Simulation summary

Formula	Space group	System	Theory	Total (electronic + ionic) dielectric constant
ordered Mg2Ta0.5Nb0.5N3	C2	-	GGA-PBEsol	26.3
ordered In0.25Al0.75N	Pmm2	-	GGA-PBEsol	9.6
trigonal silver fulminate (AgNCO)	-	external pressure of 4 GPa	GGA-PBEsol	7.2
BaLuO6Br	P312	on the lattice of BaLuO6I	r²SCAN+D4	12.9